Task: estimate the BLYP result for Ca2AuPd [P4/mmm, No. 123].
Answer: Debye temperature (elastic) 229.9 K

Task: estimate the DFT (PBEsol) result for Ta2ZrN3 [Ima2, No. 46].
Answer: Debye temperature (elastic) 554.8 K